DFT results

We ran PBEsol on the band of the bend of OH bonded to Si (the lower in wavenumber of 2 such; one mode per cell) at the reacting site before the step Mo(CO)6 → Mo(CO)5* + CO on α-cristobalite SiO2(101) with 4.9 single silanols per nm² (1.6 nm² cell) (remark: not checked against measurements; rough, from few k-points) and found that its in-plane infrared intensity Ix + Iy per cell is 48 km/mol.
We ran rev-vdW-DF2 on the band of the bend of SiH bonded to two Cl and Si (the lower in wavenumber of 2 such; one mode per cell) at the reacting site after the step SiH2Cl2(g) → SiHCl2* + H* (at two bonded surface atoms (bare Si and bare Si)) on Si(110) covered with hydrogen except at the reacting site (1.3 nm² cell) (remark: not checked against measurements; the product may have lower forms) and found that its IR intensity per cell with the field normal to the surface is 59 km/mol.
When the band of the wag of NH2 bonded to two Si (one mode per cell) at the reacting site after the step N-H* + MoF6 → N-MoF5* + HF on β-Si3N4(0001) with 6.0 NH2/nm² and 6.0 NH/nm² (1.5 nm² cell) is calculated with rev-vdW-DF2 (remark: not checked against measurements; the product may have lower forms), the IR intensity per cell with the field normal to the surface is 8.9 km/mol.
We ran PBEsol on the band of the O-H stretch of OH bonded to two Al (the lower in wavenumber of 2 such; one mode per cell) at the reacting site before the step O-H* + SiMe3(NMe2) → O-SiMe3* + HNMe2 on hydroxyl-covered (0001) face of alpha-Al2O3 with 15.3 bridged OH groups/nm² (1.4 nm² cell) (remark: not checked against measurements; rough, from few k-points) and found that its in-plane infrared intensity Ix + Iy per cell is 27 km/mol.
When the band of the antisymmetric deformation of SiH3 bonded to Si (2 modes per cell) at the reacting site after the step SiH4(g) → SiH3* + H* (at the two atoms of one dimer (bare Si and bare Si)) on clean Si0.5Ge0.5(001)-2×1 (2.5 nm² cell) is calculated with rev-vdW-DF2 (remark: not checked against measurements; the product may have lower forms), the IR intensity per cell with the field normal to the surface is 3.3 km/mol.